According to r2SCAN, the Si-C pair (Si on Cu's site and interstitial C) in Cu (space group Fm-3m) (108-site supercell, 1.84 Å apart, sharing no host neighbours, C beside 5 Cu) (remark: not checked against measurements) has an E_bind (> 0 attractive, < 0 repulsive) of 0.081 eV.